Simulation summary

compound  method  remark  thermochemical onset at 0 K [eV]
gas-phase ion-pair formation e⁻ + SnMe3(OPh) → SnMe2(OPh)⁺ (rearranged) + CH3⁻ + e⁻  B2GP-PLYP-D3(BJ)//ωB97X-D3(BJ)  not checked against measurements  9.44